Simulation summary

[rVV10] Zr₂SnPtSe₈ (P3m1, trigonal), +1% biaxial strain in the (0001) plane: lowest zone-centre optic mode frequency (negative when imaginary) = 16.75 cm-1
[r2SCAN+D3(BJ)] NaScBi₂O₆ (R3, rhombohedral): lowest zone-centre optic mode frequency (negative when imaginary) = 114.9 cm-1
[r2SCAN+D3(BJ)] CaZrP2O8 (C2/m), on the lattice of SrZrP2O8: lowest zone-centre optic mode frequency (negative when imaginary) = 38.33 cm-1, average ε_∞ = 2.922, directionally averaged long-wavelength refractive index = 1.709
[PET-MAD-S 1.6 (machine-learned potential)] Ge5S3Se2 (R-3m): lowest zone-centre optic mode frequency (negative when imaginary) = -131.5 cm-1
[DFT-PBEsol] LaHgSi (I4₁md, tetragonal): lowest zone-centre optic mode frequency (negative when imaginary) = 23.60 cm-1
[DFT-PBEsol] Ba2SrSb2 (P-3m1): lowest zone-centre optic mode frequency (negative when imaginary) = 56.15 cm-1
[PET-OMat-S (machine-learned potential)] GaAl₄N₂P₃ (I4̄m2, tetragonal), +1.6% biaxial strain in the (001) plane, other dimensions held: lowest zone-centre optic mode frequency (negative when imaginary) = 95.06 cm-1
[DFT-PBEsol] NaBiZr2O6 (Imm2): lowest zone-centre optic mode frequency (negative when imaginary) = -33.80 cm-1, average ε_∞ = 5.556, directionally averaged long-wavelength refractive index = 2.357
[DFT-PBEsol] PdPt₅ (C2/m, monoclinic): lowest zone-centre optic mode frequency (negative when imaginary) = 84.00 cm-1
[DFT-PBEsol] BaSnN₂ (I4̄2d, tetragonal): lowest zone-centre optic mode frequency (negative when imaginary) = 96.47 cm-1, average ε_∞ = 7.006, directionally averaged long-wavelength refractive index = 2.647
[DFT-HSE06] MnCuZn₆ (P4/mmm, tetragonal), -1% biaxial strain in the (001) plane: lowest zone-centre optic mode frequency (negative when imaginary) = 82.71 cm-1
[DFT-HSE06] Nb₂C (P3̄m1, trigonal): lowest zone-centre optic mode frequency (negative when imaginary) = 165.4 cm-1
[PET-OMat-S (machine-learned potential)] CdO (Fm3̄m, cubic), -2.4% uniaxial strain along [001], other dimensions held: lowest zone-centre optic mode frequency (negative when imaginary) = 229.2 cm-1
[DFT-r2SCAN] RuNi₈ (I4/mmm, tetragonal): lowest zone-centre optic mode frequency (negative when imaginary) = 166.2 cm-1
[DFT-r2SCAN] CsBe₄P₃ (P4/mmm, tetragonal), +2% uniaxial strain along [100]: lowest zone-centre optic mode frequency (negative when imaginary) = 71.33 cm-1
[PET-MAD-S 1.6 (machine-learned potential)] CaPdAlGe (R3m, rhombohedral): lowest zone-centre optic mode frequency (negative when imaginary) = 131.7 cm-1
[DFT-PBEsol] LiAg2SbS4 (I-4), +1% uniaxial strain along [110], other dimensions held: lowest zone-centre optic mode frequency (negative when imaginary) = 28.71 cm-1
[DFT (LDA)] AgCuSi (F4̄3m, cubic): lowest zone-centre optic mode frequency (negative when imaginary) = 141.3 cm-1
[DFT-PBEsol] ReFeNi (P3m1, trigonal) (remark: not the ground state): lowest zone-centre optic mode frequency (negative when imaginary) = 97.77 cm-1
[rev-vdW-DF2] AlTe (R3̄m, rhombohedral), started as R-3m: lowest zone-centre optic mode frequency (negative when imaginary) = 48.80 cm-1, lattice thermal conductivity (κ_xx + κ_yy + κ_zz)/3 at 300 K = 9.556 W/(m K), κ_L perpendicular to c at 300 K = 13.58 W/(m K), average lattice thermal conductivity of the isotopically pure crystal at 300 K = 10.23 W/(m K)
[bond-order (force field)] Cd₃Se₂Te (P3m1, trigonal): lowest zone-centre optic mode frequency (negative when imaginary) = 27.17 cm-1
[PET-MAD-S 1.6 (machine-learned potential)] RuGe2 (C2/m), +1% uniaxial strain along [100], other dimensions held: lowest zone-centre optic mode frequency (negative when imaginary) = 102.7 cm-1
[DFT-PBEsol] Mo₃VSi₄ (Pmmm, orthorhombic): lowest zone-centre optic mode frequency (negative when imaginary) = -132.5 cm-1
[DFT-r2SCAN] CdAs₂ (I4₁22, tetragonal), -4.5% biaxial strain in the (110) plane, other dimensions held: lowest zone-centre optic mode frequency (negative when imaginary) = 44.73 cm-1
[PET-OMAD-S (machine-learned potential)] CuSnBi (F4̄3m, cubic), at 4.5 GPa: lowest zone-centre optic mode frequency (negative when imaginary) = 104.1 cm-1
[DFT-r2SCAN] Zn₂Hg₂SeTe₃ (P3m1, trigonal), -1.6% biaxial strain in the (10-10) plane: lowest zone-centre optic mode frequency (negative when imaginary) = 17.07 cm-1
[MACE-MPA-0 (machine-learned potential)] Ba₂CuAuO₄ (P4/mmm, tetragonal): lowest zone-centre optic mode frequency (negative when imaginary) = 56.86 cm-1
[DFT-PBEsol] Sc₄PdAg (Cmmm, orthorhombic): lowest zone-centre optic mode frequency (negative when imaginary) = 18.96 cm-1
[vdW-DF-cx+U] LaPdSb (F4̄3m, cubic): lowest zone-centre optic mode frequency (negative when imaginary) = 115.1 cm-1
[DFT-HSE06] BSi₂As (I4̄2d, tetragonal), +0.75% biaxial strain in the (001) plane: lowest zone-centre optic mode frequency (negative when imaginary) = 157.7 cm-1
[DFT-PBEsol] BaSr₂CaO₄ (Cmmm, orthorhombic), -2.4% biaxial strain in the (001) plane: lowest zone-centre optic mode frequency (negative when imaginary) = 84.60 cm-1, average ε_∞ = 4.069, directionally averaged long-wavelength refractive index = 2.017
[DFT-PBEsol] V₂PdN (R3m, rhombohedral): lowest zone-centre optic mode frequency (negative when imaginary) = 115.5 cm-1, phonon-limited in-plane resistivity ρ_ab at 300 K = 19.16 micro-ohm cm, phonon contribution to the c-axis resistivity at 300 K = 34.05 micro-ohm cm, λ_e-ph = 0.330, conduction-electron mean free path at 300 K = 5.449 nm